Simulation summary

Calculations on PbLi2GeS4 [I-42m] with r2SCAN yield a density ρ of 4.18 g/cm3, an energy above the convex hull of competing phases of -15 meV per atom and an atomization energy per atom of 3.65 eV atom⁻¹. When it is measured, the density is 4.244 g/cm³ (tetragonal, 173 K, calculated from X-ray cell).